YSb3O9 (space group P21/m, monoclinic), 121Sb Mössbauer spectroscopy / DFT-r2SCAN / mean isomer shift δ with respect to InSb 8.38 mm/s
Ru2MoGe (space group P4/mmm, tetragonal) / DFT-r2SCAN / Ge 4p orbital occupancy per atom 2.6 / barycentre of the filled part of the Ge 4p band referenced to the Fermi energy -4.98 eV
Au5SiSb (space group P4/mmm, tetragonal), 121Sb Mössbauer spectroscopy / DFT-r2SCAN / isomer shift (IS) at the Sb site relative to InSb -4.46 mm/s / Sb quadrupole interaction eQV_zz 1.93 mm/s / electric field gradient (EFG) Vzz at antimony nuclei -4.41 ×10²¹ V/m² / ηQ(Sb) 0.00
CaIn2Bi2 (space group Cmcm, orthorhombic) / r2SCAN+rVV10 / N(EF) with SOC 0.43 per eV per atom
C17H9Cl2NO3Zn (space group P-1, triclinic) / r2SCAN+rVV10 / C 2p orbital occupancy per atom 2.6 / carbon 2p band centre (filled states only, valence band top at zero) -5.30 eV / O 2p orbital occupancy per atom 4.4 / oxygen 2p band centre (filled states only, valence band top at zero) -4.92 eV / Cl 3p orbital occupancy per atom 5.7 / chlorine 3p band centre (filled states only, valence band top at zero) -1.57 eV
TiCrRuAl (space group F-43m, cubic) / DFT-HSE06 / theoretical energy gap 0.66 eV
CaLa2Sn (space group P4/mmm) / DFT-r2SCAN / formation energy from the elements -0.49 eV per atom
MoRhPt2 (space group I-4m2, tetragonal) / DFT-r2SCAN / plasma energy ħω_p 5.30 eV / Fermi velocity vF (rms) 4.19 ×10⁵ m/s / ρ0λ product 8.06 ×10⁻¹⁶ Ω m² / min. plasma freq. 4.90 eV / largest intraband plasma frequency 5.48 eV / ρ0λ along the best axis 7.59 ×10⁻¹⁶ Ω m²